DFT results

Q: What does SCAN+rVV10 give for Zr3TaSi4Te4 in I4mm (remark: doubtful)?
A: The energy of mixing from TaSiTe and ZrSiTe in the P4/nmm structure is 10.68 meV/atom.